First-principles data

## wurtzite GaN containing 50 at.% indium relative to total cations, single-domain, fully relaxed Ga24In24N48 supercell, one special quasi-random structure
r²SCAN+rVV10 results
remark: not checked against measurements
elastic constant C11: 279 GPa
elastic constant C12: 125 GPa
elastic constant C13: 100 GPa
elastic constant C33: 296 GPa
elastic constant C44: 68 GPa